the gas-phase dissociation MoCl3(NEt2)⁻ → MoCl3 + NEt2⁻ was studied in ωB97M-V//ωB97X-D3(BJ) (remark: not checked against measurements), where its dissociation energy at 0 K equals 4.40 eV.